{"compound": "alpha-quartz SiO2", "space_group": "P3221", "system": "Pt on Si's site, net spin 2 μB at charge 0 and 1 μB at charge -1", "method": "HSE", "remark": "such energies were too low in their lab check", "vertical PL energy, conduction band electron captured by the defect at q = 0 [eV]": 3.45, "vertical absorption energy for exciting an electron from the defect at charge -1 to the conduction band [eV]": 5.48, "photon energy of vertical emission on hole capture at charge -1, if radiative [eV]": 2.35, "vertical absorption energy for exciting a valence band electron to the defect at charge 0 [eV]": 4.38}
{"compound": "porous low-k organosilicate glass (SiCOH) with two methyl groups per three Si atoms (simulated as Si27C18O45H54)", "system": "reaction Si-O + HBr → Si-Br + H-O of one molecule with one Si-O bond, reaction product for one scissile bond of 1.64 Å, chosen for a low-energy TS, Si under attack linked to 3 O and 1 C, leaving-group O linked to 2 Si at 133° to that bond", "method": "r²SCAN+rVV10", "remark": "the glass is a bond-switching model", "net atomic charge on the attacked Si (Bader) [e]": 3.02, "partial charge (Bader) on the leaving O [e]": -1.47, "Bader charge of the molecule-derived Br [e]": -0.71, "net atomic charge of the transferred H from Bader analysis [e]": 0.64}
{"compound": "a-InZnO (In:Zn = 1:3)", "system": "nearest metal to an H on metal at an O vacancy holding one H (charge +1)", "method": "r²SCAN ΔSCF", "remark": "not checked against measurements; a learned potential made the glass; without the cell's charged background, about 0.2 eV higher per unit of positive charge; some sites aren't minima in HSE06; some sites include a lasting rearrangement of the glass", "site-averaged Zn 2p CLS (12 Zn sites, site BE minus mean Zn BE in the defect-free film) [eV]": 0.38, "Zn 2p XPS binding-energy shift from the element's average in the defect-free film (lowest of 12 sites occupied by Zn) [eV]": 0.09, "Zn 2p BE shift vs. the defect-free film's Zn mean (highest of 12 sites occupied by Zn) [eV]": 1.03}
{"compound": "a-In–Ga–Zn–O with cation ratio In:Ga:Zn = 3:1:2", "system": "In atom (bonded to 6 O; 3.53 Å from the defect) at interstitial H (charge -1; as H on metal; nearest metals Zn at 1.7 Å, In at 1.9 Å, In at 2.8 Å, Zn at 3.0 Å and Zn at 3.2 Å)", "method": "r²SCAN", "remark": "not checked against measurements; a learned potential made the glass; usually not the lowest form at this charge; includes a lasting rearrangement of the glass; without the cell's charged background, about 0.2 eV higher per unit of positive charge; with the core hole its sign may differ", "initial-state contribution to the In 1s binding energy shift from the average over In atoms in the defect-free film [eV]": 0.08, "change in the atom's initial-state In 1s binding energy on introducing the defect [eV]": 0.00}
{"compound": "atomistic model 2 of SiO2 on the (001) surface of silicon", "system": "O atom (bonded to 2 Si at 1.62 Å with an angle of 124°; 3.3 Å from the defect's centre; 5.0 Å into the amorphous SiO2 from the interface) at an O vacancy (charge 0; 5.2 Å into the amorphous SiO2 from the interface) in a stack", "method": "r²SCAN ΔSCF on HSE06 geometries", "remark": "atoms' shifts narrowly missed their lab check; one small model of the interface", "O 1s BE shift vs. the same atom without the defect [eV]": 0.06}
{"compound": "amorphous InGaZnO4 (cooled at 3 K/ps)", "system": "O atom (bonded to 2 In, 1 Ga and 1 Zn at 1.89 to 2.24 Å), defect-free, quenched sample 8", "method": "LAK on r²SCAN geometries", "remark": "such values missed their lab check; a learned potential made the glass", "¹⁷O QCC (C_Q) [MHz]": -1.81}
{"compound": "a-InGaO (In:Ga = 1:2)", "system": "O atom (neighbours Ga at 1.82 Å (which has 4 O), Ga at 1.98 Å (5 O), In at 2.11 Å (5 O); 2.43 Å from the defect) at an O vacancy (charge +1; the missing O was bonded to 1 In and 2 Ga; nearest metals Ga at 1.8 Å, Ga at 2.0 Å, In at 2.3 Å, In at 3.3 Å and Ga at 3.5 Å)", "method": "HSE06 on r²SCAN geometries", "remark": "a learned potential made the glass; it may ionize in a larger cell; this form is never the stable one in HSE06", "N_s↑ − N_s↓ in the atom's PAW sphere [electrons]": 0.009, "atomic p spin population (PAW sphere) [electrons]": 0.037}
{"compound": "a-InZnO (In:Zn = 1:5)", "system": "O atom (neighbours Zn at 1.99 Å (which has 4 O), Zn at 2.00 Å (3 O), Zn at 2.01 Å (4 O), Zn at 2.15 Å (4 O); 2.68 Å from the defect) at an O vacancy (charge +1; the missing O was bonded to 4 Zn; nearest metals Zn at 1.8 Å, Zn at 2.1 Å, Zn at 2.3 Å, Zn at 2.6 Å and Zn at 3.6 Å)", "method": "LAK on r²SCAN geometries", "remark": "not checked against measurements; a learned potential made the glass; it may ionize in a larger cell; this form is never the stable one in HSE06", "oxygen-17 isotropic hyperfine coupling (HFC) [MHz]": -46.3, "smallest-magnitude principal value of the ¹⁷O hyperfine tensor [MHz]": -39.2, "principal ¹⁷O HFCC (middle in magnitude) [MHz]": -39.3, "principal value of A(¹⁷O) with the largest magnitude [MHz]": -60.4}
{"compound": "gaseous FeCp(CO)⁺", "system": "quintet, cation of: carbonyl(cyclopentadienyl)iron", "method": "B2GP-PLYP-D3(BJ)//ωB97X-D3(BJ)", "remark": "a ground state's spin is unsure", "E(triplet) − E(quintet) [eV]": 0.09}
{"compound": "vacuum-separated ZrO2 (210) slab containing 5 cation planes and constructed from the antipolar orthorhombic structure (space group Pbca)", "system": "indices based on a 10.1 × 5.3 × 5.1 Å unit cell, bare surfaces", "method": "r²SCAN+rVV10", "remark": "not checked against measurements", "surface formation energy (mean of both faces) [J m⁻²]": 1.97, "relative energy ΔE referenced to monoclinic P21/c bulk [meV per cation]": 931.7, "energy of the parent bulk crystal relative to the bulk monoclinic (P21/c) phase [meV per cation]": 21.0, "magnitude of the vacuum-level offset between the two faces [eV]": 0.11}
{"compound": "product complex of the vapor-phase ligand redistribution Zn(CH3)2 + BH3 → ZnH(CH3) + BH2CH3", "system": "singlet spin state", "method": "ωB97X-D3(BJ)", "Zn–C distance (bond broken in the reaction) [Å]": 3.38, "Mayer bond order for the zinc–carbon bond that undergoes cleavage in the reaction": 0.00, "B–H distance (bond broken in the reaction) [Å]": 1.30, "Mayer bond order for the boron–hydrogen bond that undergoes cleavage in the reaction": 0.57, "Zn-H bond distance (bond that forms during the reaction) [Å]": 1.76, "Mayer bond order of the Zn–H bond formed in the reaction": 0.40}
{"compound": "pristine Ru(0001)", "system": "tricarbonyl(2,3-dimethylbutadiene)ruthenium adsorbed on a full inhibitor layer of pyridine (bound by pyridine → pyridine*; 2.5 per nm²), less one molecule per cell,, surface cell area 1.57 nm²", "method": "rev-vdW-DF2//r²SCAN+rVV10", "remark": "not checked against measurements", "ΔE_ads for the molecularly adsorbed state (negative = stable) [eV]": -3.22}
{"compound": "Si(100)-2×1 fully covered by F-Si-Si-F dimers", "system": "one impact of a neutral 25 eV Ar atom, incident along the normal, aimed at a point 0.1 Å from the highest Si atom, on a line that passes 0.59 Å from F 1.5 Å above the top and 0.10 Å from Si at the top, slab at 0 K", "method": "RPBE on r²SCAN geometries", "remark": "not checked against measurements; one trajectory, not a mean", "residual energy change ΔE (relaxed slab and departed species at rest minus unperturbed slab and free projectile) [eV]": 3.03}
{"compound": "gaseous AlCl2(OH)⁺", "system": "doublet, cation of: dichloro(hydroxo)aluminium", "method": "ωB97X-D3(BJ)", "zero-point vibrational energy [eV]": 0.434, "harmonic frequency of the softest vibrational mode [cm-1]": 151, "highest vibrational frequency in the harmonic approximation [cm-1]": 3985}
{"compound": "α-alumina", "system": "Ge_i diffusion, path: the lowest for long-range travel within one plane, charge 0", "method": "r²SCAN", "remark": "a rival form or path lies close; not checked against measurements", "migration barrier at a hydrostatic volumetric strain of -1.5% [eV]": 2.164, "migration barrier at a hydrostatic volumetric strain of +1.5% [eV]": 1.888, "E_m at -2% biaxial (001) in-plane strain [eV]": 2.260, "E_m at +2% biaxial (001) in-plane strain [eV]": 1.597, "diffusion barrier for the most favourable orientation under uniaxial [100] loading, strain -1% [eV]": 1.940, "diffusion barrier for the most favourable orientation under uniaxial [100] loading, strain +1% [eV]": 1.842}
{"compound": "L12 AuCu3", "method": "TASK", "remark": "not checked against measurements", "ρλ at constant λ [×10⁻¹⁶ Ω m²]": 8.83}
{"compound": "a-In–Ga–Zn–O with cation ratio In:Ga:Zn = 1:1:2", "system": "Zn atom (neighbours O at 1.90, 1.96, 1.99 and 2.13 Å; nearest metal Ga at 2.72 Å; 2.5 Å from the defect) at interstitial H (charge +1; as a hydroxyl; nearest metals In at 2.5 Å, Zn at 2.5 Å, In at 2.7 Å, In at 2.7 Å and Zn at 2.7 Å)", "method": "LAK on r²SCAN geometries", "remark": "such values missed their lab check; a learned potential made the glass", "nuclear quadrupole coupling constant C_Q of ⁶⁷Zn [MHz]": -21.1, "EFG tensor asymmetry": 0.32}
{"compound": "a 6-atom Ru cluster on Ta(110)", "system": "lowest flat-lying form", "method": "r²SCAN+rVV10", "shortest Ru-Ru distance in the cluster [Å]": 2.84, "d_min to surface Ta [Å]": 2.41, "net atomic charge summed over the cluster, Bader method [e]": -4.99, "net Hirshfeld spin moment of the cluster [μ_B]": 0.0, "E_adh, frozen free-cluster reference (positive = bound) [eV]": 33.80}
{"compound": "a-In–Ga–Zn–O with cation ratio In:Ga:Zn = 2:1:2", "system": "O atom (bonded to 3 In; 3.73 Å from the defect) at interstitial H (charge -1; as a hydroxyl; nearest metals In at 2.6 Å, In at 2.6 Å, Zn at 2.7 Å, Zn at 2.8 Å and Zn at 3.0 Å)", "method": "LAK on r²SCAN geometries", "remark": "such values missed their lab check; a learned potential made the glass; it may ionize in a larger cell; metals trap two of the electrons, and in HSE06 such forms are almost never as stable as charge +1; includes a lasting rearrangement of the glass", "¹⁷O QCC (C_Q) [MHz]": 5.63}
{"compound": "H2O* + I* → HI* + OH* on IrAl(110) (Al/Ir termination)", "method": "r²SCAN+rVV10//rev-vdW-DF2", "remark": "the same calculation in rev-vdW-DF2 missed its lab check; the saddle is mainly another motion than the bond's breaking", "activation energy relative to the separately adsorbed reactants [eV]": 1.38}
{"compound": "rutile-structured TiO2 with 2 gallium substituted for titanium and 1 missing oxygen atom per 8 formula units", "system": "lowest-energy config. found, film: (110), biaxial strain: +2%, SG P1, axes: ideal rutile with a ≤ b", "method": "GGA-PBEsol", "remark": "the same calculation in PBEsol on the r2SCAN+rVV10 structure missed its lab check; for one orientation of the dopants", "high-frequency dielectric constant along a": 5.65, "optical dielectric constant along the b axis": 5.88, "optical dielectric constant along the c axis": 6.82}
{"compound": "Sr5Ti4O13 (Ruddlesden-Popper)", "system": "(001) film at +3% biaxial strain, space group Cmc21, the ideal Ruddlesden-Popper cell's axes a ≤ b", "method": "GGA-PBEsol", "remark": "not checked against measurements", "average polar displacement of Ti along a [Å]": 0.131, "average polar displacement of Ti along b [Å]": 0.131, "average polar displacement of Ti along c [Å]": 0.000}
{"compound": "a shorted capacitor of polar (Pca21) Hf0.5Zr0.5O2 (001) between W(110) electrodes", "system": "8 cation planes thick, ordered alloy, bcc W strained to fit the film, abrupt single-domain model, polarization counted from cubic fluorite, with La in place of all the outermost cations and 1/2 O removed for each outermost cation at its top interface", "method": "RPBE on r²SCAN+rVV10 geometries", "remark": "not checked against measurements", "Δ[(φ_n,top + φ_n,bottom)/2] between polarization states (up − down) [eV]": -0.52, "energy asymmetry between the polar states, E(P_up) − E(P_down) [J m⁻²]": -0.14}
{"compound": "second transition state in the aqueous cleavage of the Y-O bond of Y(OH)2(H2O)-OSi(OH)3 (a cluster model of a silicate of Y) by HCl", "system": "3 further explicit waters, etchant at 1 mol/L, its parts already together, a path on which the metal first binds the new group; at this point: Y-O breaks", "method": "B3LYP-D4/C-PCM", "Y–O(leaving group) distance [Å]": 3.104, "unsigned wavenumber of the imaginary mode [cm-1]": 97}